Computed values

crystal & system & method & remark & result \\
\hline
Ga2Se2Te quintuple layer of α-In2Se3 type (Te-Ga-Se-Ga-Se from the top) & relaxed from a polar start, fourfold metal below and sixfold above & HSE06 on r2SCAN+rVV10 geometries & not checked against measurements; another form is lower than the polar one & theoretical bandgap 0.6 eV \\
a free-standing (001) film of 6 cation layers cut from tetragonal (P42/nmc) Hf0.5Zr0.5O2 & indexed on a 3.6 × 3.6 × 5.2 Å cell, Hf and Zr in alternate planes, with 2 × (O replaced by 2 F) on each face per 26 Å² cell & LDA on r2SCAN+rVV10 geometries & not checked against measurements; the bare film is only metastable; it may have no barrier to the lower form; only metastable & oxygen-to-fluorine substitution energy of the bare film per O replaced by 2 F (reactant HF, byproduct H2O, negative if favorable) -2.184 eV \\
α-cristobalite SiO2(101) with 4.9 single silanols per nm² & band of the bend of OH bonded to Si (mixed with the Si-O stretch of OH bonded to Si; motion of the slab's own bonds; the 3rd highest in wavenumber of 3 such; one mode per cell) at the reacting site after the step O-Ru(C5H5)(CO)2* + H2O → O-Ru(OH)(CO)2* + CpH (earlier: RuCpEt(CO)2 binds at O-H and loses Et as C2H6), 1.6 nm² cell & r2SCAN+rVV10 & the product may have lower forms & band composition (share of the assigned motion) 61 % \\
reaction Ir(MeCp)(chd)* → Ir(chd)* + (MeCp)* on Ir(211) precovered with 7.7 NH per nm² & 1.82 nm² cell, chd: 1,3-cyclohexadiene & harmonic transition-state theory on optB88-vdW//rev-vdW-DF2 & the same calculation in rev-vdW-DF2 missed its lab check on clean surfaces' barriers; the barrier may be far too high, as the path may not begin at the reactant's lowest pose; may be too fast, as any rise to the separated fragments isn't counted & log10 of the reactive sticking probability at 300 °C, assuming no blocking by the layer 0.0 \\
gaseous Cr(C2H4)(CO)5 & name: pentacarbonyl(ethylene)chromium & PBE0-D3(BJ)//ωB97X-D3(BJ) & not checked against measurements; the double hybrid and the other functionals disagree & vertical IP 7.89 eV; IP_ad 7.64 eV \\
wurtzite gallium(III) nitride & vacancy-zinc pair (V_Ga–Zn_Ga), net spin 3 μB at charge -1 and 2 μB at charge -2 & HISS & the spin is unsure; the pair isn't bound at some charges; such values missed their lab check & emission FWHM at 0 K for electron capture in charge state -1 0.44 eV; photoluminescence linewidth at 0 K for recombination of a valence-band hole with the defect in charge state -2 0.41 eV \\
MoOCl4* + Al* → MoOCl3* + AlCl* over Mo(321) at an Al precoverage of 5.4 per nm² & 1.11 nm² cell & harmonic transition-state theory on rev-vdW-DF2 & this method missed its lab check on clean surfaces' barriers; an adsorbed state may be short-lived; it may split as it lands; only an estimate, as no saddle converged; may be too fast, as any rise to the separated fragments isn't counted & log10 of the site-normalized forward rate constant in s⁻¹ at unit coverages, 200 °C 8.1; log10 of the site-normalized forward rate constant in s⁻¹ at unit coverages, 300 °C 8.9; log10 of the site-normalized forward rate constant in s⁻¹ at unit coverages, 400 °C 9.5 \\
gas-phase reaction Ru(C5Me5)2 → Ru(C5Me5) + C5Me5 & - & a collision-limit estimate on r2SCAN-D4//PBE0-D3(BJ) & not checked against measurements & log10 of an upper bound on the high-pressure rate constant in s⁻¹ at 200 °C -40.3; log10 of an upper bound on the high-pressure rate constant in s⁻¹ at 300 °C -29.5; log10 of an upper bound on the high-pressure rate constant in s⁻¹ at 400 °C -21.9 \\